{"formula": "Al₃CuGd", "sg": "I4mm, #107", "xc": "r2SCAN", "remark": "metallic, and in good metals electrons carry most of the heat", "Pugh's ductility index (B/G)": 1.68, "longitudinal wave velocity [km/s]": 5.50, "shear-wave speed cs [km/s]": 3.17, "average elastic wave velocity vm [km/s]": 3.52, "Debye characteristic temperature [K]": 398, "minimum lattice thermal conductivity κ_min [W m-1 K-1]": 0.95}